Computed values

Calculations on Ca3HgO4 (P-3m1) with r2SCAN+rVV10 yield a formation energy of -2.61 eV/atom. With HSE06+D3, we obtain for LuSBr (Pmmn, no. 59) a formation energy of -2.20 eV/atom. With GGA-PBE, we obtain for cubic perovskite SrTaO3 a formation energy of -2.85 eV/atom. With r2SCAN+rVV10, we obtain for RbSc4Se5 (R3m) a formation energy of -1.85 eV/atom. Calculations on CsCl-type strontium sulfide with HSE yield a formation energy of -2.03 eV/atom. Experimentally, SrS (Fm-3m) has a formation enthalpy of -473 kJ/mol (298 K). Calculations on LuGaC (Cmcm) with r2SCAN+rVV10 yield a formation energy of -0.51 eV/atom. With rev-vdW-DF2, we obtain for Li3H2 (P63/mmc) a formation energy of -0.32 eV/atom. Calculations on Cd2ZnTe3 (Cmc2_1, no. 36) with r2SCAN+rVV10 yield a formation energy of -0.52 eV/atom. With r2SCAN+U, we obtain for Li3MoF6 (R32, no. 155) a formation energy of -2.93 eV/atom. Calculations on Li2Al3Sn (P4/mmm, no. 123) with r²SCAN yield a formation energy of -0.11 eV/atom. Calculations on BiHg2BeF7 (P1, no. 1) with r²SCAN yield a formation energy of -2.34 eV/atom. Calculations on Sr2AlHO3 (I4mm, no. 107) with r²SCAN yield a formation energy of -2.66 eV/atom. With r2SCAN+rVV10, we obtain for SbOF3 (P-1) a formation energy of -2.16 eV/atom. With r²SCAN, we obtain for ThRe2Ge2 (I4/mmm, no. 139) a formation energy of -0.23 eV/atom. Calculations on ZrBr2Cl2 (Cmmm, no. 65) with HSE06+D3 yield a formation energy of -1.71 eV/atom. Calculations on BaTlSn4 (P6/mmm, no. 191) with r²SCAN yield a formation energy of -0.29 eV/atom.